GFN1-xTB (tight binding) predicts that Ge (remark: without LO-TO splitting) has a top optical phonon of 229 cm-1. Measurements on it find a highest zone-centre phonon of 300.6 cm⁻¹ (diamond, Raman). PBE predicts that Sr₂HfTiO₆ (No. 87) (remark: without LO-TO splitting) has a top optical phonon of 796 cm-1. SevenNet-0+D3(BJ) (machine-learned potential) predicts that HfPtS₄ (No. 10) (under biaxial strain of -1.2% in the (100) plane) (remark: without LO-TO splitting) has a top optical phonon of 343 cm-1. SevenNet-0+D3(BJ) (machine-learned potential) predicts that HfZr2SiO8 (C2/m) (remark: without LO-TO splitting) has a top optical phonon of 785 cm-1. PBEsol predicts that Ga₂AsCl (No. 31) (under biaxial strain of +2% in the (001) plane) (remark: without LO-TO splitting) has a top optical phonon of 287 cm-1. PET-MAD-S 1.6+D3(BJ) (machine-learned potential) gives GaAl₂As₃ (No. 156) (+2.4% biaxial strain parallel to (0001), zero out-of-plane strain) (remark: without LO-TO splitting) a top optical phonon of 371 cm-1. rigid-ion Morse (force field) predicts that CaAl₂ZrO₆ (No. 155) (remark: without LO-TO splitting) has a top optical phonon of 931 cm-1. MACE-MPA-0 (machine-learned potential) predicts that Ga₄PAs₂Sb (No. 25) (remark: without LO-TO splitting) has a top optical phonon of 326 cm-1.